Computed values

- amorphous indium gallium zinc oxide with an atomic ratio of In:Ga:Zn = 10:1:1, O atom (bonded to 3 In and 1 Zn; 3.01 Å from the defect) at an O vacancy (charge +2; the missing O was bonded to 2 In and 2 Zn; nearest metals Zn at 2.2 Å, In at 2.3 Å, In at 2.5 Å, Zn at 2.5 Å and In at 3.4 Å): r2SCAN meta-GGA (remark: not checked against measurements; a learned potential made the glass; without the cell's charged background, about 0.2 eV higher per unit of positive charge; with the core hole its sign may differ) O 1s binding energy shift in the initial-state approximation, relative to the O mean in the pristine film 0.57 eV, O 1s BE shift (initial state only, same atom, defective minus pristine) 0.17 eV
- amorphous SiO$_{2}$ slab bearing 4.1 OH per square nanometer of surface, band of the Si-O stretch of OH bonded to Si (mixed with the motion of the slab's own bonds; the lower in wavenumber of 2 such; 4 modes per cell) at the reacting site before the step O-H* + Hf(NEtMe)4 → O-Hf(NEtMe)3* + HNEtMe, 1.5 nm² per periodic cell: DFT (PBEsol) (remark: one small patch, and a learned potential made the glass) average length of the stretching bonds 1.632 Å
- F on N's site with added H near the interface of Al2O3 on GaN(0001), interface 1 (Al$_{2}$O$_{3}$ on Ga-polar GaN(0001)), 6.2 Å into the GaN: HSE06 hybrid DFT (remark: one site in one model; its depth differs with its charge; not checked against measurements) energy released on binding a free H atom, with the defect in charge state +2 both before and after -0.08 eV
- H$_{2}$O* → OH* + H* on Mo(110) already carrying 3.6 × 10¹⁴ PF$_{3}$/cm², slab cell with a surface area of 1.12 nm²: harmonic transition-state theory on RPBE//rev-vdW-DF2 log10 k$_{f}$(200 °C) in s⁻¹ 11.6, log10 k$_{f}$(300 °C) in s⁻¹ 11.9, log10 k$_{f}$(400 °C) in s⁻¹ 12.1, log10 of the reverse reaction rate per site in s⁻¹ at unit coverages and 300 °C 1.0
- (001)-(2×1) surface of Ge, clean away from the reaction site, reaction SnH2* → Sn* + H2(g) (elimination from an adsorbed fragment; the group's H leaves with one of its own H atoms) bridging the two atoms of one dimer (Ge and Ge), in-plane supercell area 2.56 nm²: rev-vdW-DF2//r2SCAN+rVV10 (remark: not checked against measurements; the surface rearranged as it relaxed) activation barrier from the start of the path 0.74 eV, barrier for the back reaction of the adsorbed products 0.88 eV
- shorted capacitor of polar (Pca21) Hf0.5Zr0.5O2 (001) on Ti-ended TiN(111) and under Ta(110), 8 cation planes thick, ordered alloy, rock-salt TiN and bcc Ta strained to fit the film, abrupt single-domain model, polarization counted from cubic fluorite, polarized toward the top interface, planes counted from the interface that the polarization points away from: r2SCAN+rVV10 (remark: not checked against measurements) layer-resolved out-of-plane cation–anion polar shift (cation layer 2) 0.30 Å, layer-resolved out-of-plane cation–anion polar shift (cation layer 3) 0.31 Å, layer-resolved out-of-plane cation–anion polar shift (cation layer 4) 0.32 Å, layer-resolved out-of-plane cation–anion polar shift (cation layer 5) 0.32 Å, layer-resolved out-of-plane cation–anion polar shift (cation layer 6) 0.33 Å, layer-resolved out-of-plane cation–anion polar shift (cation layer 7) 0.33 Å
- hexafluoroacetylacetone (enol) adsorbed on bare monoclinic HfO2(001), coverage 0.95 × 10¹⁴ cm⁻², molecular state: r2SCAN+rVV10 (remark: not checked against measurements; the surface is metastable, as it has a lower form; at best metastable, as a reacted form is lower in r2SCAN+rVV10; a bond of the surface opens) adsorption energy, defined as E(adsorbate/surface) − E(surface) − E(free adsorbate) -3.51 eV
- amorphous indium gallium zinc oxide with an atomic ratio of In:Ga:Zn = 2:1:1, O atom (bonded to 2 Ga and 1 Zn; 2.94 Å from the defect) at interstitial H (charge +1; as a hydroxyl; nearest metals Ga at 2.4 Å, Ga at 2.6 Å, Ga at 2.8 Å, In at 3.1 Å and Zn at 3.1 Å): r2SCAN meta-GGA (remark: such values missed their lab check; a learned potential made the glass; the sign means little, as η is near 1) ¹⁷O quadrupolar coupling constant C_Q 4.53 MHz, electric-field-gradient (EFG) asymmetry η 0.97